Computed values

At the r2SCAN meta-GGA level, Hf5Fe4In (P4/mmm) shows an electrons per atom (filled shells, Hf 5d) of 3.1, a band centre from the Fermi level (filled shells, Hf 5d) of -2.32 eV, an electrons per atom (filled shells, Fe 3d) of 6.9, a band centre from the Fermi level (filled shells, Fe 3d) of -1.70 eV, an electrons per atom (filled shells, In 5s) of 1.0 and a band centre from the Fermi level (filled shells, In 5s) of -6.47 eV.
At the r2SCAN meta-GGA level, Fe4RhIr (C2/m) shows a formation energy of -0.18 eV/atom.
At the r2SCAN+rVV10 level, AlPSe$_2$S$_2$ (P1) shows a gap slope with pressure of -110 meV/GPa, a calculated gap slope with log volume of 2.87 eV, a calculated least direct gap slope with log volume of 0.21 eV and a hydrostatic bulk modulus of 26.2 GPa.
At the r2SCAN+rVV10 level, La$_2$GeTe (Pmmn) shows a nearest neighbours (La–Ge) of 3.03 Å and a nearest neighbours (La–Te) of 3.20 Å.
At the r2SCAN meta-GGA level, MgAgSn (F$\bar{4}$3m) shows a volume of 22.6 Å³/atom.
At the r2SCAN meta-GGA level, Ni$_3$GeP (Cm) shows a permittivity at 633 nm (ε1) of -3.1 and a permittivity at 633 nm (ε2) of 20.
According to r2SCAN+rVV10, Ga$_2$Te$_5$ (I4/m) has an electrons per atom (filled shells, Ga 4s) of 1.2, a band centre from the valence band top (filled shells, Ga 4s) of -6.62 eV, an electrons per atom (filled shells, Ga 4p) of 1.9, an electrons per atom (filled shells, Te 5s) of 1.8, a band centre from the valence band top (filled shells, Te 5s) of -10.69 eV and an electrons per atom (filled shells, Te 5p) of 4.1.
At the r2SCAN meta-GGA level, CsC$_4$O$_3$N$_2$H$_4$I (P$\bar{1}$) shows an electron effective mass of 23.00 m_e.